Calculated properties

TiRhCoZn in F-43m was studied in PBEsol, where its formation energy equals -0.6 eV per atom. Within PET-OMat-S (machine-learned potential), AgAuSn4 in Fd-3m is found to have a formation energy of -0.1 eV per atom. Within PET-MAD-S 1.6 (machine-learned potential), CdNa2S4Si in I-42m is found to have a formation energy of -1.1 eV per atom. Cd3AlGa2Bi3Te3 in Cm (Cm order with 56% unlike pairs) was studied in PBEsol, where its formation energy equals -0.1 eV per atom.